r2SCAN+D3(BJ) gives TiPtSSe₃ [Pm] (ε_biax = +1.5% in the (100) plane) (remark: without LO-TO splitting) a highest-frequency Γ mode without LO–TO splitting of 411 cm⁻¹.

optB88-vdW predicts that MgGeSbAsO₈ [Cm] has a formation energy per atom of -1.70 eV/atom.

LDA gives CoTeI [Pmmn] a density of states N(E) averaged over approximately EF ± 0.2 eV of 0.538 states/eV per atom.

mBJ predicts that scheelite-type YAsO₄ has an electron effective mass of 1.10 m₀.

r²SCAN gives Zr₂Mo₃Cr [R-3m] a density of states N(E) averaged over approximately EF ± 0.4 eV of 0.641 states/eV per atom and a highest Gamma-point phonon wavenumber of the calculated cell of 325.9 cm⁻¹.

GGA-PBEsol gives Ba₄AsSe₂I [P2/m] a formation energy per atom of -1.77 eV/atom.

PET-OMAD-S (machine-learned potential) predicts that Sn2PbSi [R3m] has a formation energy per atom of 0.21 eV/atom.

rMS-RPBEl gives AgGaPH [P3m1] a formation energy per atom of 0.19 eV/atom.

HISS predicts that Li₂HfZn₂In [I4/mmm] has a V/N of 17.0 Å^3/atom.

GGA-PBEsol gives PbMnF₆ [R-3] a lowest optical phonon frequency at Γ (imaginary shown as negative) of 88.75 cm⁻¹.

PET-OMat-S (machine-learned potential) gives BaMgZrSe₄ [P4/nbm] (ε_biax = +0.8% in the (001) plane) a V/N of 33.6 Å^3/atom.

HSE06 gives Pb2HfNbO6 [R3m] a formation energy per atom of -2.21 eV/atom.

PBEsol+D3(BJ) predicts that SrLiAs [P6₃/mmc] has an elastic Debye temperature θD of 360.6 K.

AM05 predicts that K2Ba2BiSb [P-4m2] (1 + 1 superlattice) (remark: doubtful) has a harmonic mean of the directional hole effective masses of 1.156 m₀.

r²SCAN predicts that LaAu₂GeSi [I4mm] has a density of states N(E) averaged over approximately EF ± 0.2 eV of 0.268 states/eV per atom.

HSE06 predicts that Hf₃SnO₈ [P-43m] has a computed min. direct gap of 5.803 eV.